First-principles data

We ran r2SCAN on NbMoRhPt (Pmmm) and found that its Nb 4d partial density of states at the Fermi level per eV per Nb atom is 0.43, its Mo 4d partial density of states at the Fermi level per eV per Mo atom is 0.76, its Rh 4d partial density of states at the Fermi level per eV per Rh atom is 0.31 and its Pt 5d partial density of states at the Fermi level per eV per Pt atom is 0.21.
When the Y-In-Ga compound Y₂In₃Ga₂ (Cmmm, no. 65) is calculated with r2SCAN, the absorption cross section per unit volume of a small sphere in water from 400 to 700 nm is 16 μm²/μm³ and the absorption cross section per unit volume of a small sphere in water from 700 to 1350 nm is 3.5 μm²/μm³.
When BaMnRuO₆ (barium manganese ruthenium oxide) (P312, no. 149) is calculated with r2SCAN+U, the electric field gradient Vzz at Ba is -9.81 ×10²¹ V/m², the ηQ(Ba) is 0.23, the size of the Ba NMR quadrupolar coupling CQ is 56.0 MHz, the max. NQR freq. (Ba) is 28.2 MHz, the electric field gradient Vzz at Mn is 3.19 ×10²¹ V/m² and the ηQ(Mn) is 0.34.
We ran r2SCAN on SrLa₃Cu₄O₁₀ (strontium lanthanum copper oxide) (Pm, no. 6) and found that its Sr 4d partial density of states at the Fermi level per eV per Sr atom is 0.005, its La 5d partial density of states at the Fermi level per eV per La atom is 0.006, its La 4f partial density of states at the Fermi level per eV per La atom is 0.003, its Cu 3d partial density of states at the Fermi level per eV per Cu atom is 0.19 and its O 2p partial density of states at the Fermi level per eV per O atom is 0.082.